Calculated properties

monoclinic indium gallium zinc oxide (InGaZnO4) [P2/m, #10], Sb on the Ga site, with its cations ordered, net spin 0 μB at charge +2 and 1 μB at charge +1 by r²SCAN (remark: one charge is never the lowest (negative U); from an extrapolated curve; such values missed their lab check) => relaxation energy in charge state +1, from the equilibrium geometry of charge state +2 0.72 eV, Huang-Rhys parameter for charge state +1, from the relaxed geometry of charge state +2 25
orthorhombic yttrium rhodium boride (YRhB4) [Pbam, #55], r2SCAN structure, axes c < a < b by r²SCAN => resistivity–mean free path product for transport along a, constant-λ approximation 23.7 ×10⁻¹⁶ Ω m², (ρ₀λ)_b, constant mean free path 20.4 ×10⁻¹⁶ Ω m², ρ₀λ product along c (constant mean free path approximation) 36.9 ×10⁻¹⁶ Ω m², constant-mean-free-path ρλ (harmonic mean over the three principal axes) 25.3 ×10⁻¹⁶ Ω m²
TiO2:Sc (rutile, 2 Sc_Ti + 1 V_O in 8 f.u.), lowest arrangement found, (101) film clamped to the lattice of RuO2, space group P1, the ideal rutile cell's axes by PBEsol (remark: the same calculation in r2SCAN+rVV10 missed its lab check; r2SCAN+rVV10 missed a lab check of how strain shifts anatase's soft mode; undoped rutile TiO2 comes out much too soft) => soft-mode frequency (E ∥ a) 215 cm^-1, ω_soft (E ∥ b) 215 cm^-1, wavenumber of the soft transverse optical phonon polarised along c 267 cm^-1, fractional soft-mode contribution to ε_ion along a 0.12, relative weight of the soft mode in the phonon part of the permittivity (E ∥ b) 0.12, c-axis soft-mode contribution normalized to the c-axis ionic dielectric constant 0.12
F atom loss from gaseous MoSF to form MoS by r2SCAN-D4//ωB97X-D3(BJ) (remark: not checked against measurements) => D_0 5.67 eV
In-Ga-Zn oxide (amorphous, 10:1:1 metal atomic ratio), O atom (bonded to 3 In and 1 Zn; 3.14 Å from the defect) at an O vacancy holding one H (charge +1; as H on metal; the missing O was bonded to 4 In; nearest metals In at 2.2 Å, In at 2.2 Å, In at 2.5 Å, In at 3.1 Å and Zn at 3.4 Å) by r²SCAN (remark: such values missed their lab check; a learned potential made the glass) => NQCC C_Q for ¹⁷O 2.06 MHz, quadrupolar asymmetry parameter ηQ 0.79
TiCpCl2 adsorbed on Si-terminated C54-TiSi2(111) precovered with 18.4 Si per nm², 1.36 nm² cell by rev-vdW-DF2 (remark: the surface itself rearranges; the layer rearranges into a lower form than its reference; an adsorbed state may be short-lived; the layer is metastable) => total net Bader charge summed over the adsorbate atoms 0.07 e, work-function difference between the surface with and without the adsorbate -0.09 eV, highest harmonic vibrational frequency of the adsorbate 3162 cm^-1
zinc blende GaAs, interstitial Zn (Zn_i) diffusion, path: the lowest for long-range travel, charge +2 by r²SCAN (remark: this method missed its lab check) => energy barrier to migration with the cell volume changed hydrostatically by -1.5% 0.441 eV, energy barrier to migration with the cell volume changed hydrostatically by +1.5% 0.454 eV, migration energy at -2% biaxial strain in the (001) plane for the most favorable orientation 0.435 eV, migration energy at +2% biaxial strain in the (001) plane for the most favorable orientation 0.446 eV, Em under [110] uniaxial stress at -1% strain (most favourable orientation) 0.437 eV, Em under [110] uniaxial stress at +1% strain (most favourable orientation) 0.442 eV
gas-phase dissociation BH2(OMe) → BH2 + OCH3 by r2SCAN-D4//ωB97X-D3(BJ) (remark: not checked against measurements) => D_0 5.67 eV
orthorhombic iridium silicide (IrSi) [Pnma, #62], (102) surface, outer planes as cut: Ir/Si/Si/Ir at depths of 0.0/0.1/0.4/0.5 Å, axes: 5.6 × 3.3 × 6.3 Å by RPBE//rev-vdW-DF2 (remark: not checked against measurements) => γ_surf 2.2 J/m²
gas-phase reaction MoOCl3 → MoOCl2 + Cl by r2SCAN+rVV10//PBE0-D3(BJ) => molar reaction enthalpy at 298 K 351.5 kJ mol⁻¹
Ti(OiPr)4 adsorbed on a free monolayer of MoS2, coverage 0.72 per nm², intact by r2SCAN+rVV10 => closest-contact distance between adsorbate Ti and surface S atoms not bonded to each other 3.42 angstrom, largest change in Ti-O bond length on adsorption 0.012 angstrom
OH⁻-mediated In–P bond scission in the InP model cluster InCl2(H2O)-PH2 in water, 3 further explicit waters, etchant at 1 mol/L, hydrolysis by LC-ωPBE-D3(BJ)/SMD//B3LYP-D4 (remark: this method missed its lab check; the metal has fewer neighbors than in many solids, so may react far more easily than its film; the metal may hold too few waters; ωB97M-V's barriers on metals are below measured ones) => Gibbs free energy barrier at 25 °C (largest rise from the reactants or any preceding minimum) 90.9 kJ mol⁻¹, base-10 logarithm of the per-bond Eyring rate in s⁻¹ at 25 °C and an etchant concentration of 1 mol L⁻¹ -3.1